Simulation summary

L10 PtV, uniaxially strained by -2% along [001] by PET-OMat-S (machine-learned potential) => lowest optical phonon at the zone centre (negative if imaginary) 171.2 cm⁻¹
Ag₂MgSnTe₄ (I4̄2m, No. 121) by HSE06 hybrid DFT (remark: doubtful: it includes the strain energy of another functional's geometry) => formation energy -0.43 eV per atom
barium thiosilicate (Ama2, No. 40) by DD-r²SCANH => calculated band gap 4.87 eV
RbRhSe₂ (R3m, No. 160) by r2SCAN meta-GGA => calculated smallest direct gap 1.255 eV
B₂Ba₃Hf₃O₁₂ (P6̄2m, No. 189) by HSE06+BSE => binding energy of the lowest direct exciton 0.696 eV, refractive index at 589 nm with excitons 1.939
AgCl₅Li₄ (R3m, No. 160), uniaxially strained by -1% along [11̄00] by HSE12s => calculated band gap 4.40 eV
AgInTi₃Zr₃ (R3, No. 146) by GGA-PBEsol => formation energy -0.12 eV per atom
CIn₂Sc₄ (I4/mmm, No. 139) by r2SCAN meta-GGA => density 4.655 g/cm³, mean distance to the nearest neighbour 2.488 Å, lattice constant a 4.536 Å, lattice constant c 14.62 Å, mean distance from the C site to its 6 nearest neighbours 2.274 Å